* ZnAgZr2 (No. 25): r2SCAN cell volume per atom 19 Å3/atom